Simulation summary

wurtzite CdS (space group P63mc), -1% uniaxial strain along [0001]
functional: B3PW91
calculated band gap Eg: 2.5 eV
experiment: unstrained CdS (wurtzite, P63mc): band gap = 2.5 eV

rhombohedral Zr2WMo3 (space group R-3m)
functional: DFT-HSE06
calculated band gap Eg: 0.0 eV

monoclinic In2BiSbS4 (space group P2/m)
functional: HISS
calculated band gap Eg: 0.3 eV

IrB3 (space group P-6m2)
functional: WC
calculated band gap Eg: 0.0 eV

Cd5S3Se2 (space group I-4m2)
functional: TPSS
calculated band gap Eg: 1.0 eV

β-Si3N4, under +2.25% shear between [0001] and [1-100]
functional: DFT-HSE06
calculated band gap Eg: 5.8 eV
experiment: unstrained Si3N4 (amorphous): band gap = 5.0 eV (298 K)

LuTi2Al4 (space group I4/mmm)
functional: DFT (LDA)
calculated band gap Eg: 0.0 eV

trigonal SrLaAg2Sn2 (space group P-3m1)
functional: DFT-HSE06
calculated band gap Eg: 0.0 eV

monoclinic Na2LiLu3S6 (space group C2/m)
functional: DSH
calculated band gap Eg: 3.9 eV

tetragonal MgHgSn2P4 (space group I-4), +1.6% strain applied along the [001] axis
functional: DD-RSH-CAM
calculated band gap Eg: 1.2 eV

cubic CoGe2 (space group Fm-3m)
functional: DFT-HSE06
calculated band gap Eg: 0.0 eV
experiment: CoGe2 (phase not stated): band gap = 0 eV (metallic, no gap)

TaW3Ru2 (space group Cmm2)
functional: DFT-r2SCAN
calculated band gap Eg: 0.0 eV